L12 Pd3Sn (Pm-3m) was studied in BEEF-vdW, with its ensemble's spread, where its ΔH_f equals -0.5 eV atom⁻¹.